Computed values

GGA-PBEsol run on tantalum silicide TaSi (space group P2₁3, #198) finished: phonon-limited resistivity at 300 K = 19.6 μΩ cm
GGA-PBEsol run on Ca₂AgZn intermetallic (space group P4/mmm, #123) finished: phonon-limited resistivity at 300 K = 14.2 μΩ cm